Calculated properties

Within SG4, V$_5$Ge(100) (Cmmm) (4.1 Å film) is found to have a work function of 4.51 eV.